lanthanum gallium nitride (LaGaN2) [No. 122]
functional: hybrid DFT (HSE06)
theoretical bandgap energy: 2.90 eV

yttrium zirconium oxide (Y2Zr3O9) [No. 1]
functional: DFT (r2SCAN)
density ρ: 5.66 g cm⁻³
cohesive energy of the solid: 7.45 eV/atom